First-principles data

In2GaBN4 [R3m] by PET-OMAD-S (machine-learned potential) => volume 12.1 Å³/atom